When Sr$_{3}$Hg$_{2}$SnGe (strontium mercury tin germanide) in C2/c is calculated with GGA-PBEsol, the electronic density of states near the Fermi level (within about 0.4 eV) is 0.591 states/eV per atom and the energy of mixing ΔE$_{mix}$ (reference states: Sr$_{3}$Hg$_{2}$Sn$_{2}$ and Sr$_{3}$Hg$_{2}$Ge$_{2}$, both in space group Immm) is 8.088 meV per atom.
When a neutral P-on-Zr antisite defect (PZr) (site 3 of 3) in Zr$_{5}$P$_{2}$Se$_{4}$ in C2/m (33-atom supercell) is calculated with r²SCAN, the electronic density of states near the Fermi level (within about 0.4 eV) is 0.328 states/eV per atom.
We ran GGA-PBEsol on Al$_{2}$Cu$_{2}$Pd$_{2}$TiZr in P$\bar{4}$m2 and found that its electronic density of states near the Fermi level (within about 0.4 eV) is 0.455 states/eV per atom.
When intermetallic Ir$_{4}$RhCu$_{2}$ in Immm is calculated with HSE, the electronic density of states near the Fermi level (within about 0.4 eV) is 0.738 states/eV per atom.
When Ag substituting for V in VRh in P4/mmm (1 in 16) is calculated with r2SCAN+SOC, the electronic density of states near the Fermi level (within about 0.4 eV) is 1.039 states/eV per atom.
We ran HSE on intermetallic La$_{2}$NiIn$_{10}$ in I4/mmm (remark: doubtful) and found that its electronic density of states near the Fermi level (within about 0.4 eV) is 0.357 states/eV per atom.
When a Ga substitutional on Si (GaSi) (3-fold site) in ScRhNiSi$_{3}$ (scandium rhodium nickel silicide) in C2/m (sublattice concentration 1/24) is calculated with r2SCAN+rVV10, the electronic density of states near the Fermi level (within about 0.4 eV) is 0.348 states/eV per atom.
When a neutral Ni vacancy (site 4 of 4) in Hf2PdNi9 in P4/mmm (48-atom cell) is calculated with r²SCAN, the electronic density of states near the Fermi level (within about 0.4 eV) is 0.767 states/eV per atom, the spin polarization near the Fermi level is -45.89 %, the net spin magnetic moment per cell is 8.793 Bohr magnetons and the largest on-site spin moment is 0.807 Bohr magnetons.
When a Fe substitutional on Ni (FeNi) (site 2 of 4) in intermetallic Pd$_{3}$Ni$_{7}$ in P$\bar{6}$m2 (dopant: Fe, 14.3%) is calculated with AM05, the electronic density of states near the Fermi level (within about 0.4 eV) is 1.491 states/eV per atom, the spin polarization near the Fermi level is -54.01 %, the net spin magnetic moment per cell is 7.204 Bohr magnetons and the largest on-site spin moment is 2.588 Bohr magnetons.
We ran HSE on a Sn substitutional on Au (SnAu) in intermetallic Au$_{3}$Cu in Pm$\bar{3}$m (sublattice concentration 1/24) and found that its electronic density of states near the Fermi level (within about 0.4 eV) is 0.248 states/eV per atom.
We ran GGA-PBEsol on a neutral interstitial Li atom (Li$_{\mathrm{i}}$) in Al$_{4}$N$_{2}$PAs in P3m1 (32-atom supercell) and found that its electronic density of states near the Fermi level (within about 0.4 eV) is 0.135 states/eV per atom.
When a P substitutional on Ge (PGe) (site 4 of 5) in SnGe$_{9}$ (tin germanide) in Cm (sublattice concentration 1/27) is calculated with GGA-PBEsol, the electronic density of states near the Fermi level (within about 0.4 eV) is 0.183 states/eV per atom.
When a neutral Mn-on-Fe antisite defect (MnFe) (next to 3 Co, 6 Fe and 3 Mn) in intermetallic MnFe$_{4}$Co in P3m1 (54-atom supercell) is calculated with r²SCAN, the electronic density of states near the Fermi level (within about 0.4 eV) is 1.294 states/eV per atom.
We ran GGA-PBEsol on KRbPt$_{2}$F$_{12}$ (potassium rubidium platinum fluoride) in R$\bar{3}$m and found that its electronic density of states near the Fermi level (within about 0.4 eV) is 0.937 states/eV per atom and its energy of mixing ΔE$_{mix}$ (reference states: RbPtF$_{6}$ and KPtF$_{6}$, both in space group R$\bar{3}$m) is 0.528 meV per atom.
We ran r2SCAN+rVV10 on a Cl substitutional on Se (ClSe) (site 1 of 2) in La$_{8}$As$_{3}$PSe$_{4}$ in R$\bar{3}$m (sublattice concentration 1/8) and found that its electronic density of states near the Fermi level (within about 0.4 eV) is 0.437 states/eV per atom.
When a Te substitutional on S (TeS) in ZnCu$_{2}$AsS$_{4}$ in I$\bar{4}$2m (sublattice concentration 1/16) is calculated with r2SCAN+SOC, the electronic density of states near the Fermi level (within about 0.4 eV) is 0.361 states/eV per atom.
We ran BEEF-vdW on a Cd substitutional on Ag (CdAg) in CrAg$_{3}$Se$_{4}$ (chromium silver selenide) in P$\bar{4}$3m (dopant: Cd, 16.7%) and found that its electronic density of states near the Fermi level (within about 0.4 eV) is 0.435 states/eV per atom, its spin polarization near the Fermi level is 48.16 %, its net spin magnetic moment per cell is 3.115 Bohr magnetons and its largest on-site spin moment is 2.050 Bohr magnetons.
We ran HSE on intermetallic LaAu$_{9}$Zn$_{3}$ in P$\bar{1}$ and found that its electronic density of states near the Fermi level (within about 0.4 eV) is 0.295 states/eV per atom.
When a neutral In monovacancy (VIn) in intermetallic SrLaAuIn in F$\bar{4}$3m (32-atom supercell) is calculated with HSE, the electronic density of states near the Fermi level (within about 0.4 eV) is 0.500 states/eV per atom.
When a P substitutional on Te (PTe) (site 1 of 6) in Mo$_{3}$TiSe$_{2}$Te$_{6}$ in P3m1 (sublattice concentration 1/18) is calculated with r²SCAN, the electronic density of states near the Fermi level (within about 0.4 eV) is 0.313 states/eV per atom.
When a Pt substitutional on Cu (PtCu) (next to 7 Cu, 2 Ni and 3 Zn) in intermetallic NiCu$_{7}$Zn$_{4}$ in P$\bar{1}$ (sublattice concentration 1/14) is calculated with HSE, the electronic density of states near the Fermi level (within about 0.4 eV) is 0.259 states/eV per atom.
We ran mBEEF on a neutral V vacancy in TiVSi4 in C2/m (36-atom cell) and found that its electronic density of states near the Fermi level (within about 0.4 eV) is 0.346 states/eV per atom.
When a neutral Co monovacancy (VCo) in intermetallic Rh$_{7}$Co in Fm$\bar{3}$m (32-atom supercell) is calculated with r²SCAN (remark: not the ground state), the electronic density of states near the Fermi level (within about 0.4 eV) is 1.171 states/eV per atom, the spin polarization near the Fermi level is -8.06 % and the largest on-site spin moment is 2.362 Bohr magnetons.
We ran r²SCAN on a neutral Ca monovacancy (VCa) in CaLaGaSi (calcium lanthanum gallium silicide) in Amm2 (28-atom supercell) and found that its electronic density of states near the Fermi level (within about 0.4 eV) is 0.479 states/eV per atom.
When Zr3Ta4C7 in P1 is calculated with GGA-PBEsol, the electronic density of states near the Fermi level (within about 0.4 eV) is 0.274 states/eV per atom.
When SrHfPt in P4/nmm is calculated with r2SCAN+SOC, the electronic density of states near the Fermi level (within about 0.4 eV) is 0.867 states/eV per atom.
We ran LDA on Hf3Ti3CuTe2 in P-62m and found that its electronic density of states near the Fermi level (within about 0.4 eV) is 0.799 states/eV per atom.
When La2FePdO6 in R-3 is calculated with r²SCAN (remark: not the ground state), the electronic density of states near the Fermi level (within about 0.4 eV) is 0.181 states/eV per atom, the spin polarization near the Fermi level is -96.56 % and the largest on-site spin moment is 3.721 Bohr magnetons.
When an O substitutional on N (ON) (site 1 of 3) in ZrHfCN in P3m1 (sublattice concentration 1/9) is calculated with r²SCAN, the electronic density of states near the Fermi level (within about 0.4 eV) is 0.227 states/eV per atom.
When a neutral Ge monovacancy (VGe) (site 10 of 12) in SnGe$_{6}$Si in Cm (48-atom supercell) is calculated with r²SCAN, the electronic density of states near the Fermi level (within about 0.4 eV) is 0.122 states/eV per atom.
We ran optPBE-vdW on intermetallic Cd$_{2}$TaPd$_{9}$ in P4/mmm and found that its electronic density of states near the Fermi level (within about 0.4 eV) is 0.699 states/eV per atom.
We ran GGA-PBEsol on a neutral Ca-on-Zn antisite defect (CaZn) in SrCaZn$_{2}$Si$_{2}$ (strontium calcium zinc silicide) in P$\bar{3}$m1 (24-atom supercell) and found that its electronic density of states near the Fermi level (within about 0.4 eV) is 0.337 states/eV per atom.